First-principles data

m-HfO2, lanthanum incorporated on the hafnium sublattice, charge 0, spin 1/2, about C1 symmetry, nucleus: Hf with 7 O at 2.02 to 2.46 Å, 2.04 Å from the atom with the most spin / r²SCAN on HSE06 geometries / spin density integrated over the atom's Voronoi cell -0.012 electrons
α-quartz SiO2 (P3_221), rhenium incorporated on the silicon sublattice, charge -1, spin 2, about C2 symmetry, nucleus: Si with 4 O at 1.58 to 1.63 Å, 3.18 Å from the atom with the most spin, mean of 2 alike / r²SCAN on HSE06 geometries (remark: the ground state is unsure) / spin density integrated over the atom's Voronoi cell 0.011 electrons
diamond cubic Si, silver on a lattice site, charge -1, spin 1, about C3v symmetry, nucleus: Si with 4 Si at 2.32 to 2.36 Å, 3.82 Å from the atom with the most spin, mean of 3 alike / PBEsol on HSE06 geometries (remark: the ground state is unsure) / spin density integrated over the atom's Voronoi cell 0.017 electrons
wurtzite GaN (P6_3mc), vacancy–vacancy complex (V_Ga–V_N), charge +3, spin 3/2, about Cs symmetry, nucleus: Ga with 4 N at 1.94 to 1.95 Å, 3.51 Å from the atom with the most spin, mean of 2 alike / DD-PBE0 on HSE06 geometries (remark: a state with opposed spins is lower; the ground state is unsure) / spin density integrated over the atom's Voronoi cell -0.002 electrons
monoclinic ZrO2 (P21/c), C on O's site next to a vacancy of O, charge +1, spin 1/2, on the O site with 4 Zr at a mean 2.21 Å and the O site with 3 Zr at a mean 2.09 Å, about C1 symmetry, nucleus: Zr with 6 O at 2.06 to 2.32 Å and 1 C at 2.39 Å, 2.39 Å from the atom with the most spin / HSE06 (remark: this charge is never the stable one) / spin density integrated over the atom's Voronoi cell 0.029 electrons / atomic s spin population ρs (PAW sphere) 0.003 electrons / PAW-sphere p spin population of the atom 0.003 electrons / Nd↑ − Nd↓ in the atom's PAW sphere 0.014 electrons / Nf↑ − Nf↓ in the atom's PAW sphere 0.001 electrons
β-Si3N4, interstitial iron atom, charge +2, spin 2, about Ci symmetry, nucleus: Si with 4 N at 1.72 to 1.78 Å, 3.47 Å from the atom with the most spin, mean of 2 alike, the 3rd highest in isotropic coupling's size of 3 such / r²SCAN on HSE06 geometries / spin density integrated over the atom's Voronoi cell 0.002 electrons
3C-SiC, boron incorporated on the carbon sublattice, 3C polytype, charge +1, spin 1, about C3v symmetry, nucleus: Si with 3 C at 1.89 Å and 1 B at 1.93 Å, 1.93 Å from the atom with the most spin / PBEsol on HSE06 geometries (remark: the ground state is unsure) / spin density integrated over the atom's Voronoi cell 0.009 electrons
zinc-blende GaP (F-43m), vacancy of P, charge +2, spin 1/2, about C3v symmetry, nucleus: Ga with 4 P at 2.35 to 2.40 Å, 6.84 Å from the atom with the most spin, mean of 3 alike / DD-PBE0 on HSE06 geometries (remark: this charge is never the stable one) / spin density integrated over the atom's Voronoi cell 0.004 electrons
BN (F-43m), vacancy of B, charge 0, spin 3/2, about Td symmetry, nucleus: B with 4 N at 1.52 to 1.58 Å, 1.52 Å from the atom with the most spin, mean of 12 alike / r²SCAN on HSE06 geometries / spin density integrated over the atom's Voronoi cell -0.007 electrons
zinc-blende GaAs, arsenic vacancy, charge +2, spin 1/2, about C3v symmetry, nucleus: Ga with 3 As at 2.40 Å, 4.5 Å from the atom with the most spin / DD-PBE0 on HSE06 geometries (remark: this charge is never the stable one) / spin density integrated over the atom's Voronoi cell 0.102 electrons
bixbyite In2O3 (Ia-3), Cr on In's site, charge 0, spin 3/2, on the In site with 6 O at a mean 2.18 Å, about S6 symmetry, nucleus: Cr with 6 O at 2.05 Å, part of the defect and with the most spin / r²SCAN on HSE06 geometries / spin density integrated over the atom's Voronoi cell 2.874 electrons
cubic Y2O3 (Ia-3), fluorine incorporated on the oxygen sublattice, charge 0, spin 1/2, about C1 symmetry, nucleus: Y with 6 O at 2.28 to 2.34 Å, 3.71 Å from the atom with the most spin / PBEsol on HSE06 geometries (remark: this charge is never the stable one) / spin density integrated over the atom's Voronoi cell 0.114 electrons
ordered Hf0.5Zr0.5O2 (Pc), carbon–vacancy complex (C_O–V_O), polar orthorhombic phase, Hf and Zr in alternate (001) planes, charge +1, spin 1/2, on the O site with 2 Hf and 2 Zr at a mean 2.19 Å and the O site with 2 Hf and 2 Zr at a mean 2.19 Å, about C1 symmetry, nucleus: Hf with 7 O at 2.03 to 2.26 Å, 4.45 Å from the atom with the most spin / r²SCAN on HSE06 geometries (remark: this charge is never the stable one) / spin density integrated over the atom's Voronoi cell 0.007 electrons
hexagonal La2O3, native oxygen interstitial, charge -1, spin 1/2, about C2h symmetry, nucleus: La with 8 O at 2.39 to 2.83 Å, 2.69 Å from the atom with the most spin, mean of 2 alike / r²SCAN on HSE06 geometries (remark: this charge is never the stable one) / spin density integrated over the atom's Voronoi cell -0.003 electrons
Si2N2O (Cmc2_1), antimony incorporated on the silicon sublattice, charge 0, spin 1/2, about C1 symmetry, nucleus: Si with 1 O at 1.64 Å and 3 N at 1.71 to 1.73 Å, 3.09 Å from the atom with the most spin / PBEsol on HSE06 geometries / spin density integrated over the atom's Voronoi cell 0.003 electrons
cassiterite (SnO2), nitrogen incorporated on the oxygen sublattice, charge +3, spin 1, about C1 symmetry, nucleus: Sn with 6 O at 1.98 to 2.31 Å, 2.99 Å from the atom with the most spin / HSE06 (remark: this charge is never the stable one) / spin density integrated over the atom's Voronoi cell 0.012 electrons / atomic s spin population ρs (PAW sphere) 0.003 electrons / PAW-sphere p spin population of the atom 0.006 electrons / Nd↑ − Nd↓ in the atom's PAW sphere 0.007 electrons / Nf↑ − Nf↓ in the atom's PAW sphere 0.001 electrons